DFT results

At the HSE level, LiInGeS₄ (I4̄, tetragonal) shows a calculated direct band gap of 3.758 eV.

According to GGA-PBEsol, Ba2Ca4Si3GeO14 (Pm) has a calculated direct band gap of 3.886 eV.

At the r²SCAN level, Zn₄P₆N₁₂S (I4̄3m, cubic) (-4.5% [111] uniaxial strain, lateral dimensions fixed) shows a calculated direct band gap of 5.089 eV.

According to PBE0, In₂GaAlP₄ (R3m, rhombohedral) (biaxially strained by +1.6% in the (0001) plane) has a calculated direct band gap of 2.249 eV.

According to TASK, SiBr3 (R-3) (on the lattice of SiI3) has a calculated direct band gap of 5.789 eV.

According to rev-vdW-DF2, Sn₃Br₄I₂ (P3̄m1, trigonal) (biaxially strained by +1% in the (0001) plane) has a calculated direct band gap of 1.806 eV.

According to HSE, RhBiSe (P213) (at 1.5 GPa) has a calculated direct band gap of 1.076 eV and a median optical excitation energy of 2.868 eV.

At the HSE level, Pb₃Mg₂Se₂Te₃ (Immm, orthorhombic) shows a calculated direct band gap of 1.599 eV.

According to DD-r2SCANH, Cu4Al2InBS8 (C2) (-1% biaxial strain in the (001) plane) has a calculated direct band gap of 2.723 eV.

At the HSE level, SrAl₂S₄ (strontium thioaluminate) (I422, tetragonal) shows a calculated direct band gap of 5.031 eV, a VRH shear modulus G of 23.49 GPa, a Young's modulus (Voigt–Reuss–Hill average) of 58.27 GPa, a c11 of 55.52 GPa, a c12 of 22.51 GPa and a c13 of 17.83 GPa.

At the TM level, CuAlTe2 (I-42d) (-1.5% biaxial strain in the (001) plane) shows a calculated direct band gap of 1.517 eV. When unstrained CuAlTe2 (I-42d) is measured, the band gap is 2.06 eV (approximate).

According to MVS, C₂F₆S (P2₁/m, monoclinic) has a calculated direct band gap of 5.247 eV.